First-principles data

PBEsol gives Ni2PdSc3 in P4/mmm a formation energy per atom of -0.6 eV/atom. HSE06 predicts that VSn3S4Te4 in P3m1 (remark: doubtful: it includes the strain energy of another functional's geometry) has a formation energy per atom of -0.3 eV/atom. BEEF-vdW gives Ti3Ru4Sb in R-3m a formation energy per atom of -0.6 eV/atom. PET-OMat-S (machine-learned potential) predicts that S2TeY2 in Immm has a formation energy per atom of -1.9 eV/atom. PBEsol predicts that Cl6MgV in R-3 has a formation energy per atom of -1.4 eV/atom. r2SCAN predicts that Ag3In5 in Pmmm has a formation energy per atom of 0.0 eV/atom. PBEsol predicts that AlCuF5 in Immm has a formation energy per atom of -2.6 eV/atom. vdW-DF3-opt2 gives Ir5W in Amm2 (remark: doubtful: it includes the strain energy of another functional's geometry) a formation energy per atom of -0.2 eV/atom. MACE-MPA-0 (machine-learned potential) predicts that Ca5Cd2 in C2/c (remark: doubtful: it relaxed to a cell whose proportions differ from the given one's by over 8%) has a formation energy per atom of -0.2 eV/atom. PET-OMat-S (machine-learned potential) gives La3Ga in P4/mmm a formation energy per atom of -0.3 eV/atom. PBEsol gives Ni2Pd6Ta in C2/m a formation energy per atom of -0.2 eV/atom. optB88-vdW predicts that Ga2HfMg2Rh2Zr in P-4m2 (remark: doubtful: it includes the strain energy of another functional's geometry) has a formation energy per atom of -0.5 eV/atom. N12 gives Ba3Ge2Si2 in Immm (remark: doubtful: it includes the strain energy of another functional's geometry) a formation energy per atom of -0.4 eV/atom. OFR2 gives Hf3Ti3Ir2 in R32 (remark: doubtful: it includes the strain energy of another functional's geometry) a formation energy per atom of -0.5 eV/atom. SCAN gives RbKS in Pnma a formation energy per atom of -1.3 eV/atom. PBEsol gives Se5Sn3TeZn3 in P3m1 a formation energy per atom of -0.4 eV/atom. MACE-MPA-0 (machine-learned potential) predicts that CuSnBiSb in Pm has a formation energy per atom of 0.1 eV/atom. vdW-DF-C09 predicts that GaPd2Sc3Sn3 in P-6 has a formation energy per atom of -0.7 eV/atom. SOGGA predicts that AgAlS2 in Amm2 (remark: doubtful: it includes the strain energy of another functional's geometry) has a formation energy per atom of -0.5 eV/atom. PET-OMat-S (machine-learned potential) gives CNPt4Zr4 in C2/m a formation energy per atom of 0.2 eV/atom. BEEF-vdW predicts that Y3Sc3Al2N8 in R3m has a formation energy per atom of -1.5 eV/atom. PBEsol predicts that C14H18Br2I2N2 in P-1 has a formation energy per atom of -0.2 eV/atom. LDA predicts that CaNO2Ta in I4/mcm has a formation energy per atom of -3.0 eV/atom. rSCAN gives La2Ni4CuSi3 in P-4m2 (remark: doubtful: it includes the strain energy of another functional's geometry) a formation energy per atom of -0.6 eV/atom.